DFT results

At the DFT-HSE06 level, palladium replacing silicon in GeSi3 in P-4m2, No. 115 (chemically ordered alloy, 1c position with a first shell of 4 Si at a mean radius of 2.36 Å) (remark: this method missed its lab check) shows a highest stable charge of 1 e and a lowest stable charge of -1 e. At the ωB97M-V/C-PCM//B3LYP-D4 with no outer waters and a literature proton hydration energy level, the formation of the [PdCl2(OH)(H2O)]⁻ anion by H⁺ release from aqueous [PdCl2(H2O)2] (remark: the same calculation in ωB97M-V/SMD missed its lab check) shows a pKa at 25 °C of 4.0. According to r²SCAN+rVV10, wurtzite AlN with Er on 50% of the cation sites (stress-free, one quasi-random Al24Er24N48 cell) (remark: this method missed its lab check) has an electromechanical coupling kt² of 23.2 %. At the scalar-relativistic Hartree-Fock level, the isolated neutral Na–Ga diatomic system (energies in the center-of-mass system, classical scattering by the repulsive branch of the lowest state identified) (remark: not checked against measurements) shows a momentum-transfer cross section (at 100 eV) of 2.83 Å², a momentum-transfer cross section (at 300 eV) of 1.68 Å², a momentum-transfer cross section (at 1000 eV) of 0.797 Å² and a momentum-transfer cross section (at 3000 eV) of 0.363 Å².